Computed values

[Boltzmann equation in PET-MAD, on a structure that the potential relaxed and DFT didn't] Ga1 O4 Sb1 (Cmmm, orthorhombic), temperature: 300: direction-averaged lattice thermal conductivity at 300 K from the phonon BTE with a machine-learning interatomic potential = 30.44 W/m·K, maximum directional lattice thermal conductivity κ_lat at T = 300 K (BTE with MLIP force constants) = 42.31 W/m·K, lowest principal lattice thermal conductivity (LTC) at 300 K from a phonon BTE calculation with a machine learning potential (MLP) = 17.96 W/m·K, κL anisotropy (max/min) at 300 K from the phonon BTE with an ML potential = 2.36, directionally averaged lattice thermal conductivity κL of the isotopically pure crystal at 300 K from the phonon BTE with an ML potential = 30.85 W/m·K, average phonon linewidth as a percentage of frequency at 300 K from a BTE calculation with a machine learning potential (MLP) = 0.97 %
[Boltzmann equation in PET-MAD, on a structure that the potential relaxed and DFT didn't] Cd1 Mg1 S2 (R3m, rhombohedral), temperature: 300: direction-averaged lattice thermal conductivity at 300 K from the phonon BTE with a machine-learning interatomic potential = 9.27 W/m·K, maximum directional lattice thermal conductivity κ_lat at T = 300 K (BTE with MLIP force constants) = 11.61 W/m·K, lowest principal lattice thermal conductivity (LTC) at 300 K from a phonon BTE calculation with a machine learning potential (MLP) = 4.60 W/m·K, κL anisotropy (max/min) at 300 K from the phonon BTE with an ML potential = 2.52, directionally averaged lattice thermal conductivity κL of the isotopically pure crystal at 300 K from the phonon BTE with an ML potential = 9.61 W/m·K, average phonon linewidth as a percentage of frequency at 300 K from a BTE calculation with a machine learning potential (MLP) = 1.00 %